compound & space group & system & method & remark & result & lab value \\
\hline
MgSnAs2 & P-4m2 & - & r2SCANh & - & magnetic moment 0.00 μB/atom & - \\
Ga$_{23}$Si$_2$As$_{12}$P$_{11}$ & P3m1, trigonal & - & HSE06 & - & formation energy -0.43 eV/atom & - \\
Be$_3$Ba$_4$SiO$_6$N$_2$ & C2/m, monoclinic & (100) surface & band alignment in G0W0 (on r2SCAN's bands) & - & ionisation energy by G0W0 at the most stable face 2.43 eV; electron affinity by G0W0 -2.08 eV & - \\
SnTi$_2$O$_6$ & P$\bar{3}$1m, trigonal & - & r2SCAN & - & formation energy -2.79 eV/atom & - \\
Pd$_{21}$Ru$_3$Y$_8$ & Fm$\bar{3}$m, cubic & - & r2SCAN & the magnetic order is undecided & largest atomic moment 0.50 μB; magnetisation 0.00 T; size of the spin polarisation at Fermi level 0.00 %; lead of parallel spins over the best other order -4 meV per magnetic atom & - \\
MgSi$_4$C$_4$O & P3m1, trigonal & (01$\bar{1}$4) surface & r2SCAN+rVV10 & may be polar & surface energy 3.51 J/m2 & - \\
Ni$_4$C & Pmma, orthorhombic & (001) surface, slab: large & RPBE & - & adsorption energy of H by RPBE -0.25 eV; adsorption energy of CO by RPBE -0.74 eV; adsorption energy of H less that of CO by RPBE 0.49 eV & - \\
AlZn$_3$CuPt$_9$Ni$_2$ & Pmmm, orthorhombic & (101) surface & r2SCAN & on the NiPt5ZnAl side of (101), O next to Al, H to Pt & barrier to splitting adsorbed H2O in r2SCAN 0.45 eV; transition-state energy for splitting H2O in r2SCAN -0.17 eV; energy of H2O's fragments side by side in r2SCAN -0.74 eV & - \\
Ir$_2$Si & Fm$\bar{3}$m, cubic & - & r2SCAN & - & magnetic moment 0.00 μB/atom & - \\
DyAsTe & P4/nmm, tetragonal & - & r2SCAN & 4f levels left out & theoretical band gap 0.00 eV & - \\
FeRh (iron rhodium) & P4/nmm, tetragonal & - & r2SCAN & - & magnetic moment 2.04 μB/atom & FeRh (CsCl-type, Pm-3m): saturation moment per atom = 1.85 μB (polycrystal, 52.0 at.% Rh; high-temperature ferromagnetic phase, extrapolated to 0 K, magnetization) \\
BeZnTe$_2$ & I$\bar{4}$2d, tetragonal & - & HSE06 & - & theoretical least direct gap 2.87 eV; theoretical band gap with spin-orbit coupling 2.49 eV & - \\
WHf$_{31}$O$_{64}$ & P$\bar{4}$2m, tetragonal & - & r2SCAN & - & theoretical band gap 2.10 eV & - \\
AuBa$_3$O$_4$ & Cmmm, orthorhombic & neutral O vacancy defect (VO), in the oxygen-rich limit & r2SCAN+rVV10 & - & formation energy 2.05 eV & - \\
BiPd$_4$ & R$\bar{3}$m, rhombohedral & (10$\bar{1}$4) surface & r2SCAN & - & surface energy 1.13 J/m2 & - \\
CuGeAsTe & C2/m, monoclinic & - & r2SCAN+rVV10 & - & volume 24.1 Å³/atom & - \\